Formula & Symmetry & Case & Functional & Result \\
\hline
(010) CoNiRu surface & Imm2, #44 & 5.3-Å-thick slab & PET-OMat-S (machine-learned potential) & surface energy 2.63 J/m² \\
ordered In0.4Ga0.2Al0.4As & R3m, #160 & - & PBEsol & lattice constant a 4.129 Å; lattice constant c 50.62 Å; density 4.851 g/cm³; mean distance to the nearest neighbour 2.487 Å; shortest distance between two atoms 2.443 Å \\
HfSnTeSSe2 & P1, #1 & - & r2SCAN & energy of mixing from HfSnS2Se2 and HfSnTe2Se2 in the C2 structure 3.304 meV/atom \\
Ge2SiN4 & P21/m, #11 & S dopant on a N site (S_N) (site 1 of 4), 1-in-16 replacement & PBE & calculated widest gap near the Fermi level 1.723 eV; calculated gap between filled and empty levels 0.000 eV \\